compound; system; functional; remark; result
Ru(C2H5)(CO)(a) → Ru(CO)(a) + C2H5(a) on the ruthenium (0001) surface; -; rev-vdW-DF2; this method puts whole depositions too far uphill; reaction energy (each species adsorbed separately) 0.20 eV
the reaction NiI2* → NiI* + I* on Ni-terminated δ-Ni2Si(100) (axes b < a < c); -; RPBE//rev-vdW-DF2; this method puts whole depositions too far uphill; reaction energy (each species adsorbed separately) -0.30 eV
CH2CHCCH2* → CH2CHCCH* + H* on Rh(211); -; rev-vdW-DF2; not checked against measurements; reaction energy (each species adsorbed separately) -0.50 eV
Si0.5Ge0.5(100)-2×1 capped with one F per dimer atom; "etch step (*Ge)SiF3 + *Ge-F → *Ge + *Ge + SiF4(g) (SiF4 leaving, with a neighbour's F; once the site has reacted with 2 F2), at a site where one Si atom starts bonded to F at 1.56, F at 1.59, F at 1.59, Ge at 2.36 Å, 1.22 nm² cell"; rev-vdW-DF2//r2SCAN+rVV10; "r2SCAN+rVV10 missed its lab check on desorption; one random arrangement of the alloy"; "reaction energy (to the separated products) -0.65 eV; desorption energy of the gaseous product 0.36 eV"